HSE06 on r2SCAN geometries predicts that an O atom (bonded to 1 Ga and 3 Zn at 1.84 to 2.09 Å) (the higher in coupling of 2 such) in amorphous oxide of Ga and Zn in the atomic ratio 1:2 (undefected host, quenched structure no. 3) (remark: such values missed their lab check; a learned potential made the glass) has a ¹⁷O quadrupole coupling C_Q (eQV_zz/h) of 3.17 MHz.
r2SCAN predicts that vanadium (V, which isn't a vacancy) on Al's site in α-Al2O3 [R-3c] (net spin 1 μB at charge +1 and 2 μB at charge 0) has a mass-weighted displacement ΔQ between charge states +1 and 0 of 1.06 amu^½ Å and a maximum ionic displacement between the +1 and 0 charge states of 0.13 Å.
r2SCAN+rVV10 gives the band of the Ga-O stretch of O bonded to Ga and Hf (mixed with the bend of OH bonded to Hf; the lower in wavenumber of 2 such; 2 modes per cell) at the reacting site after the step Hf-O-H* + GaMe3 → Hf-O-GaMe2* + CH4 (earlier: HfCl4 binds at O-H and loses Cl as HCl, then H2O replaces the grafted group's Cl with OH, releasing HCl (three times)) on α-cristobalite SiO<sub>2</sub>(101) slab bearing 4.9 single silanols (≡Si-OH) per square nanometer of surface (A<sub>cell</sub> = 1.6 nm²) (remark: such values missed their lab check in r2SCAN+rVV10; the product may have lower forms; less sure, as it couples to atoms that were held) a harmonic wavenumber of the lowest mode in the band of 500 cm⁻¹ and a harmonic wave number of the uppermost mode in the band of 506 cm⁻¹.
r2SCAN-D4//ωB97X-D3(BJ) gives the gas-phase ligand exchange CuCl + Si(CH3)3(N(CH3)2) → Cu(N(CH3)2) + SiCl(CH3)3 (remark: not checked against measurements) a 298 K reaction enthalpy of 69.5 kJ mol⁻¹.
DD-PBE0 on HSE06 geometries gives a nearest-neighbor H<sub>i</sub>–V<sub>Ga</sub> pair in zinc-blende gallium phosphide [F-43m, #216] (charge 0, spin 1, about C3v symmetry, nucleus: P with 3 Ga at 2.34 to 2.36 Å, with the most spin, mean of 3 alike) a N↑ − N↓ in the atom's Voronoi cell of 0.399 electrons.
PBEsol on HSE06 geometries predicts that a Re<sub>Al</sub> center in wurtzite aluminum nitride [P6<sub>3</sub>mc, #186] (charge +3, spin 1/2, about Cs symmetry, nucleus: Re with 4 N at 1.85 to 1.89 Å, part of the defect and with the most spin) (remark: transition-metal guests' couplings missed their lab check; the orbital term is left out, and may be large) has an anisotropic ¹⁸⁷Re hyperfine constant b (A∥ = a + 2b) of 178 MHz.
r2SCAN on r2SCAN+rVV10 geometries gives a B atom (in B2H5; bonded to 3 H and B, and to 3 W of the surface) of the adsorbed product of the step B2H6 → H* + B2H5* (B2H6 dissociates at its B-H bond) on bare W(110) surface (adsorption density 0.88 nm⁻²) (remark: the product may have lower forms) a Q<sub>Bader</sub> of B (ground state) of 0.69 e, a final-state partial charge on B from Bader analysis, including the charge of the core hole of -0.70 e and a change in adsorbate Bader electron population from the ground state to the core-hole state (overestimates electron transfer) of 1.06.
PBEsol on HSE06 geometries gives a Mo<sub>i</sub> center in wurtzite gallium nitride [P6<sub>3</sub>mc, #186] (charge +2, spin 1, about Cs symmetry, nucleus: Ga with 4 N at 1.94 to 1.96 Å, 3.68 Å from the atom with the most spin, mean of 2 alike) a ⁶⁹Ga quadrupole coupling constant of 6.30 MHz and a N↑ − N↓ in the atom's Voronoi cell of 0.009 electrons.
rev-vdW-DF2 predicts that the band of the Mo-C stretch of C bonded to three Mo and O (one mode per cell) at the reacting site after the step W(CO)6 → W(CO)5* + CO* on pristine Mo(110) (A<sub>cell</sub> = 1.1 nm²) (remark: not checked against measurements; the product may have lower forms) has an out-of-plane IR intensity per cell of 0.2 km/mol.
HSE06 predicts that a nearest-neighbor H<sub>i</sub>–Ca<sub>Zr</sub> pair in monoclinic zirconia (charge 0, spin 1/2, about C1 symmetry, nucleus: Ca with 1 H at 2.21 Å and 7 O at 2.22 to 2.50 Å, part of the defect, 2.5 Å from the atom with the most spin) (remark: this charge is never the stable one) has a ⁴³Ca quadrupolar coupling constant C<sub>Q</sub> of -1.58 MHz, an electric field gradient asymmetry parameter of 0.84, a N↑ − N↓ in the atom's Voronoi cell of 0.006 electrons, a PAW-sphere p spin population of the atom of 0.002 electrons and a d-projected spin magnetization within the atom's PAW sphere of 0.002 electrons.
PBEsol + Landauer transport predicts that fcc Cu Σ27 (115)[1-10] STGB with Si (substitutional at Cu site, 3.01 solute atoms/nm²) (remark: the same calculation in r2SCAN missed its lab check on pure metals' clean boundaries; may depend on the cell's size; may not be converged; the boundary changed form in its last relaxation) has a solute-induced increase in specific grain boundary resistance of 0.138 fΩ m², an area-normalized resistance of 0.260 fΩ m², a R̄ of 22.7 % and a Landauer conductance per unit area of 0.8749 ×10¹⁵ S/m².
ωB97X-D3(BJ) predicts that the transition state of the gas-phase protolysis Rh(MeCp)(chd) + HBr → Rh(chd)Br + MeCpH (singlet path; MeCpH: 1-methylcyclopentadiene, chd: 1,3-cyclohexadiene) has a H-C distance (forming bond) of 1.27 Å and a Mayer's bond order for the nascent hydrogen-carbon bond of 0.55.
LDA on r2SCAN+rVV10 geometries gives a free-standing (111) film of 6 cation layers cut from polar orthorhombic (Pca21) ZrO2 (polar axis c, with 1 × (OH⁻ added on the positive face and H⁺ added on the negative face), doped with 1 Sr for Zr and 1 O vacancy per 46 Å² cell, dopants in the outermost cation layer at the polarization's positive face) (remark: the same calculation in r2SCAN+rVV10 missed its lab check; includes a lasting rearrangement of the host; the doped film is only metastable with the dopants in the middle) a segregation energy from the film center, negative if favorable of -2.937 eV per Sr.
r2SCAN predicts that an O atom (bonded to 1 In, 1 Ga and 1 Zn; to 2 In, 1 Ga and 1 Zn without the defect; 3.21 Å from the defect) at an O vacancy (charge +2; the missing O was bonded to 1 In and 1 Ga; nearest metals In at 2.3 Å, Zn at 2.9 Å, Ga at 3.1 Å, In at 3.2 Å and In at 3.3 Å) in amorphous InGaZnO4 (cooled at 3 K/ps) (remark: such values missed their lab check; a learned potential made the glass; includes a lasting rearrangement of the glass; the sign means little, as η is near 1) has a ¹⁷O quadrupole coupling C_Q (eQV_zz/h) of -3.81 MHz and a quadrupolar asymmetry parameter η<sub>Q</sub> of 0.97.
HSE06 on r2SCAN geometries gives a Zn atom (bonded to 4 O; 3.42 Å from the defect) at interstitial H (charge -1; as a hydroxyl; nearest metals Ga at 2.4 Å, Ga at 2.5 Å, Ga at 2.6 Å, Ga at 2.8 Å and Zn at 3.0 Å) in amorphous oxide of Ga and Zn in the atomic ratio 2:1 (remark: such values missed their lab check; a learned potential made the glass; metals trap two of the electrons; includes a lasting rearrangement of the glass) a ⁶⁷Zn NMR quadrupolar coupling parameter C_Q of 24.6 MHz.
rev-vdW-DF2 gives cyclo[CH(SiI<sub>3</sub>)CHCHCHCH] adsorbed on the mixed Mo/Si termination of tetragonal-phase MoSi<sub>2</sub>(110) (remark: this method missed its lab check; some starts fell apart, so it may be short-lived) a surface binding energy of the adsorbate, E<sub>b</sub> (negative if bound) of -3.01 eV and a reaction energy of formation from gaseous HI, SiH<sub>4</sub>, CH<sub>4</sub> and H<sub>2</sub> of 0.80 eV.
HSE06 on r2SCAN+rVV10 geometries predicts that perovskite SrTiO3 with 1 Bi for Sr and 1 Na for Sr in 8 formula units (lowest arrangement found, stress-free, space group P1) (remark: not checked against measurements; functionals give different space groups) has a calculated VBM–CBM gap of 3.57 eV.
r2SCAN with a full core hole gives a random O atom in amorphous indium gallium zinc oxide with an atomic ratio of In:Ga:Zn = 3:1:2 (undefected) (remark: such values missed their lab check; a learned potential made the glass) a spectral centroid E<sub>c</sub> of the O K-edge absorption over 528–548 eV at 1 eV broadening, calibrated using the measured ZnO peak and averaged over the 5 sites with 2 In + 1 Zn coordination of 538.46 eV, a spectral centroid E<sub>c</sub> of the O K-edge absorption over 528–548 eV at 1 eV broadening, calibrated using the measured ZnO peak and averaged over the 4 sites with 2 In + 2 Zn coordination of 538.28 eV, a centroid of the O K-edge X-ray absorption spectrum between 528 and 548 eV, broadened by 1 eV, aligned to the experimental peak of ZnO and averaged over the 5 sites where O is coordinated by 3 In of 538.37 eV, a spectral centroid E<sub>c</sub> of the O K-edge absorption over 528–548 eV at 1 eV broadening, calibrated using the measured ZnO peak and averaged over the 3 sites with 3 In + 1 Ga coordination of 538.44 eV, a spectral centroid E<sub>c</sub> of the O K-edge absorption over 528–548 eV at 1 eV broadening, calibrated using the measured ZnO peak and averaged over the 11 sites with 3 In + 1 Zn coordination of 538.29 eV and an O K-edge NEXAFS centroid position (528 to 548 eV, broadened by 1 eV, energy axis calibrated on the experimental ZnO peak, mean of the 7 absorbing sites with a first coordination shell of 1 In, 1 Ga and 1 Zn) of 538.42 eV.
ωB97M-V//r2SCAN+rVV10 gives Ti(NMe2)4 adsorbed on Ge(100)-(2×1), with one H on each dimer atom (undissociated, 0.78 molecules/nm²) (remark: not checked against measurements) an adsorption energy, negative when adsorption is favourable of -0.76 eV.
RPBE//rev-vdW-DF2 predicts that the reaction Si(CH3)3(N(C(CH3)(NCH3))(CH3))* → Si(CH3)2(N(C(CH3)(NCH3))(CH3))* + CH3* on Ni(111) has an E<sub>TS</sub> relative to the gas-phase reactant of 2.15 eV.
DD-r2SCAN gives a nearest-neighbor In<sub>Zn</sub>–Cu<sub>Zn</sub> pair in zincite (zinc oxide) (lowest-energy structure taken separately for each charge) (remark: not checked against measurements) a lowest eigenvalue of the elastic dipole tensor in charge state 0 (positive for lattice expansion) of 4.9 eV, an intermediate eigenvalue of the elastic dipole tensor in charge state 0 (positive for lattice expansion) of 8.3 eV and an elastic dipole tensor, max. principal value (q = 0, > 0 for expansion) of 9.9 eV.
r2SCAN+rVV10//rev-vdW-DF2 predicts that HMe-amd adsorbed on Al/Ru-terminated RuAl(110) (HMe-amd: N,N'-dimethylacetamidine) (remark: the same calculation in rev-vdW-DF2 missed its lab check on binding energies; the slab's lower magnetic state isn't used) has a harmonic ΔG<sub>ads</sub> at 200 °C, 10 Pa of -0.72 eV, a harmonic ΔG<sub>ads</sub> at 300 °C, 10 Pa of -0.40 eV and a harmonic ΔG<sub>ads</sub> at 400 °C, 10 Pa of -0.08 eV.
r2SCAN gives a Hf<sub>W</sub> center in tungsten disilicide [I4/mmm, #139] (remark: not checked against measurements; may not be converged with the cell's size) a defect formation energy of dissolved Hf, chemical potentials fixed by bulk Hf and bulk W of 0.52 eV.
RPBE//r2SCAN+rVV10 gives F adsorbed on clean ZrN(100), coverage 4.8 nm⁻² (A = 0.84 nm² per surface cell) an E<sub>vac</sub> − E<sub>F</sub> of 5.08 eV and a Φ(modified) − Φ(unmodified) of 2.96 eV.
r2SCAN predicts that Ni substituting for Ga at the Ga-core 60° perfect dislocation in gallium arsenide [F-43m, #216] (Burgers vector 1/2⟨110⟩, line along ⟨110⟩, glide plane (111), core structure: glide set, with a 5/7 ring and a single period, one defect per 16.0 Å of line) (remark: this method missed its lab check in Si; includes the potential of a charged line, which depends on the cell) has a binding energy to the dislocation (positive = attractive) at a Fermi level 0.16 eV above the VBM of 0.76 eV and a binding energy to the dislocation (positive = attractive) at a Fermi level 0.72 eV above the VBM of 0.56 eV.
LAK ΔSCF on r2SCAN geometries gives an O atom (neighbours Ga at 1.92 Å (which has 4 O), Zn at 1.95 Å (4 O), Ga at 2.00 Å (5 O), Ga at 2.01 Å (4 O); 2.87 Å from the defect) at an O vacancy (charge 0; the missing O was bonded to 2 Ga; nearest metals Ga at 1.7 Å, Ga at 1.7 Å, Zn at 2.7 Å, Ga at 2.9 Å and Zn at 3.1 Å) in amorphous indium gallium zinc oxide with an atomic ratio of In:Ga:Zn = 1:4:1 (remark: not checked against measurements; a learned potential made the glass) a ΔBE(O 1s) relative to the O mean in the defect-free film of 0.58 eV.
HISS predicts that Ge_3≡Ge• plus SH near the Ge(001) interface with Al<sub>2</sub>O<sub>3</sub> (distance from interface 2 0.5 Å, within Ge, underside (001) face adjoining Al<sub>2</sub>O<sub>3</sub>) (remark: one site in one model; shallow levels aren't counted; a lower structure may be missing) has a stable charge q for E<sub>V</sub> ≤ E<sub>F</sub> ≤ E<sub>C</sub> of Ge of 0.00 e.
RPBE + harmonic transition-state theory on rescaled r2SCAN geometries and vibrations predicts that Br interstitial migration in scandium trialuminide [Pm-3m, #221] (Br on the Al sublattice in equilibrium, displaced Al ejected, ambient 1 bar of Br<sub>2</sub>, dilute-limit, compound formation neglected) (remark: not checked against measurements; the small cell strains the saddle, raising its energy) has a log10 permeability in atoms/(m·s) at 100 °C of -58.2, a log10 permeability in atoms/(m·s) at 400 °C of -24.5 and a log10 permeability in atoms/(m·s) at 800 °C of -8.8.
r2SCAN+rVV10 predicts that a free-standing (110) film of 8 cation layers cut from monoclinic (P21/c) Hf0.5Zr0.5O2 (Hf and Zr in alternate planes, with 3 HCl taken up on each face per 38 Å² cell) (remark: not checked against measurements; sensitive to the arrangement of H) has a mean nearest-neighbor cation–anion distance in cation layer 7 from the face with higher E<sub>vac</sub> of 2.158 Å and a mean nearest-neighbor cation–anion distance in cation layer 8 from the face with higher E<sub>vac</sub> of 2.209 Å.
r2SCAN gives an O atom (bonded to 3 In; 4.00 Å from the defect) at an O vacancy with one H 3.3 Å away (charge -1; as H on metal; the missing O was bonded to 2 Ga and 1 Zn; the metals nearest to the vacant site are Ga at 1.6 Å, In at 2.0 Å, Ga at 2.2 Å, Zn at 3.3 Å and In at 3.7 Å) in amorphous In-Ga-Zn oxide (In:Ga:Zn = 10:1:1) (remark: not checked against measurements; a learned potential made the glass; it may ionize in a larger cell; metals trap two of the electrons, and in HSE06 such forms are almost never as stable as charge +1; includes a lasting rearrangement of the glass; without the cell's charged background, about 0.2 eV higher per unit of positive charge; with the core hole its sign may differ) an initial-state O 1s core-level binding energy shift relative to the O average in the defect-free film of -0.25 eV and an initial-state contribution to the O 1s binding energy shift, referenced to the same atom with no defect present of 0.02 eV.
LAK on r2SCAN geometries gives GaAs:Y (F-43m, [Y] = 1.4×10²¹ cm⁻³, 6.25% of the Ga sublattice) (neutral dopants arranged periodically, fixed undoped r2SCAN cell, without spin-orbit interaction) (remark: not checked against measurements) a number of free carriers per dopant atom in the host bands of 0.00.
r2SCAN on HSE06 geometries gives a nearest-neighbor Si<sub>Hf</sub>–C<sub>O</sub> pair in hafnium oxide [Pca2<sub>1</sub>, #29] (charge -1, spin 1/2, on the O site with 4 Hf at a mean 2.18 Å, about C1 symmetry, nucleus: O with 3 Hf at 2.03 to 2.10 Å, 2.48 Å from the atom with the most spin) (remark: this charge is never the stable one; the electron may be partly the host's own; in a test radical the isotropic part was over 25% off the all-electron value) a ¹⁷O isotropic hyperfine coupling constant of -45.3 MHz and a ¹⁷O anisotropic hfi parameter (A∥ − a)/2 of -10.3 MHz.